First-principles data

## Ni2WCu [P4/mmm]
vdW-DF-C09 results
density of states within about 0.2 eV of the Fermi level: 0.560 states/eV per atom
mean Fermi velocity: 4.171 10⁵ m/s

## AlHf4N4 [I4/m]
PET-OMat-S (machine-learned potential) results
volume: 13 Å³/atom

## Hf3TaO [Pm-3m], +1.5% uniaxial deformation along [110]
HSE06 results
remark: without LO-TO splitting
top optical phonon: 492 cm-1

## AcZn2PAs2N2 [Fmm2]
HSE06 results
calculated band gap: 0.5 eV

## IrGe2 [Pnnm]
GGA-PBEsol results
volume: 17 Å³/atom

## ordered SnTe0.25Se0.25S1.5 [R3m]
HSE06 results
mean electron mass: 0.38 m_e

## Na2HgBr4 [Cmmm]
GGA-PBEsol results
static permittivity: 8

## ordered Sr0.5Ca0.5Br [R-3m], -1.5% uniaxial deformation along [1-100]
HSE06 results
remark: without LO-TO splitting
top optical phonon: 154 cm-1